Compound & Symmetry & System & Functional & Remark & Result \\
\hline
polar orthorhombic (Pca21) Hf0.5Zr0.5O2 with La on 12.5% of the cation sites, Ti on 6.25% of the cation sites and compensating vacancies on 3.12% of the O sites & - & stress-free, one quasi-random Hf13Zr13La4Ti2O62 cell, single domain, axis 1 the long one and 3 along the polarization as counted from fluorite & DFT-LDA & not checked against measurements; the polar phase is strongly distorted; functionals disagree widely & piezoelectric constant e33 0.13 C/m² \\
rock salt Al0.75Sc0.25N with P on 2.08% of the anion sites & - & stress-free, one quasi-random Al36Sc12PN47 cell & DFT-LDA & the same calculation in r2SCAN+rVV10 missed its lab check & energy relative to the wurtzite phase 104.8 meV per formula unit \\
gas-phase dissociation MnCp(CO)(NH3) → Mn(CO)(NH3) + Cp & - & - & r2SCAN-D4//ωB97X-D3(BJ) & not checked against measurements; a ground state's spin is unsure & bond dissociation energy at 0 K 3.63 eV \\
AlN & P6$_{3}$mc, hexagonal & cleavage along the (0001) plane, wurtzite structure, non-planar stepped cut through a 6.21 by 6.21 Å in-plane cell, included angle 60° & r²SCAN & not checked against measurements; may depend on the slab's thickness & relaxed work of separation (both faces together, for the lowest structure found in r2SCAN) 6.01 J/m² \\
near-interface Si dangling bond backed by three O, SiO$_{2}$ on Si$_{0.75}$Ge$_{0.25}$(110) strained to Si & - & 4.3 Å into the amorphous SiO2 from interface 2, total charge 0, reaction: Si-H + H′2 → Si-H′ + HH′ & r²SCAN & one path at one site in one model; only H's modes are counted; the same calculation in HSE06 missed its lab check & zero-point correction to the forward barrier (with hydrogen) 0.019 eV; zero-point correction to the forward barrier (with deuterium) 0.013 eV; zero-point correction to the reverse barrier (with hydrogen) 0.016 eV; zero-point correction to the reverse barrier (with deuterium) 0.011 eV; zero-point correction to the reaction energy (with hydrogen) 0.003 eV; zero-point correction to the reaction energy (with deuterium) 0.002 eV \\
2×1-reconstructed Si(001) with all other surface sites terminated by H & - & reaction CH3* + H* → CH4(g) (recombinative desorption) at facing atoms of two dimer rows (Si-CH3 and Si-H), simulation cell of area 2.36 nm² & HSE06-D3(BJ)//r2SCAN+rVV10 & r2SCAN+rVV10 missed its lab check on barriers & activation barrier 3.01 eV; reverse barrier (from the adsorbed products) 1.04 eV \\
monoclinic HfO$_{2}$ & - & sulfur dopant on an oxygen site complexed with an indium dopant on a hafnium site, O site (3 × Hf, 2.04–2.14 Å), q = -1 & r²SCAN & such values missed their lab check & initial-state O 1s binding-energy shift from the perfect crystal (one atom 3.4 Å from the defect's centre) -0.12 eV; initial-state O 1s binding-energy shift from the perfect crystal (mean over 2 atoms 3.5 Å from the defect's centre) -0.30 eV; initial-state O 1s binding-energy shift from the perfect crystal (one atom 3.8 Å from the defect's centre, the lower in value of 2 sorts there) -0.23 eV; initial-state O 1s binding-energy shift from the perfect crystal (one atom 3.8 Å from the defect's centre, the higher in value of 2 sorts there) -0.17 eV; initial-state O 1s binding-energy shift from the perfect crystal (one atom 4.5 Å from the defect's centre) -0.32 eV; initial-state O 1s binding-energy shift from the perfect crystal (one atom 4.8 Å from the defect's centre) -0.34 eV \\
Y/V co-doped tetragonal HfO$_{2}$ (P42/nmc) with 9.38% Y and 9.38% V on the cation sites & - & fully relaxed Hf$_{26}$Y$_{3}$V$_{3}$O$_{64}$ supercell, one special quasi-random structure & HSE06 on r2SCAN+rVV10 geometries & the same calculation in r2SCAN+rVV10 missed its lab check & energy relative to the polar Pca21 phase -20.5 meV per formula unit \\
the reaction SiH3CH3* → CH3* + SiH3* on Co/Si-terminated CoSi(100) precovered with 1.3 iPr-amd per nm² & - & 1.56 nm² cell, iPr-amd: N,N'-diisopropylacetamidinate & rev-vdW-DF2 & this method missed its lab check on clean surfaces' barriers; the barrier may be too high, as the path starts above the reactants' lowest state & reverse activation barrier from the separately adsorbed products 1.20 eV; energy of the transition state relative to the gas-phase reactant -0.12 eV \\
V_Al near the interfaces of SiO$_{2}$ on polar-terminated Al$_{0.25}$Ga$_{0.75}$N & - & distance into Al$_{0.25}$Ga$_{0.75}$N from interface 1 of 3.1 Å, interface 1 being the metal-polar (0001) face of Al$_{0.25}$Ga$_{0.75}$N against SiO$_{2}$, neighbours 4 N & HISS & one site in one model; the defect moves or rebonds away from this site; not converged with the cell's size; an unsure charge correction; the same calculation in HSE06 missed its lab check & effective correlation energy U (charge +3) 0.80 eV \\
Cu & Fm-3m & Al-Mo pair (Al on Cu's site and Mo on Cu's site), 108-site supercell & RPBE on rescaled r2SCAN geometries & the same calculation in r2SCAN missed its lab check on indium's pairs in Cu and Ag & binding energy (of the most stable configuration found, positive if they attract) 0.144 eV \\
NbC & Fm$\bar{3}$m, cubic & interstitial sodium diffusion & PBEsol on r2SCAN geometries & not checked against measurements; the ideal crystal is unstable in this method & energy of the true interstitial above the lowest form, where it takes a host atom's site 1.08 eV \\